Computed values

DFT (PBEsol) gives the nickel boride Ni4B (R-3m, #166) an atomic volume of 10 Å³ per atom.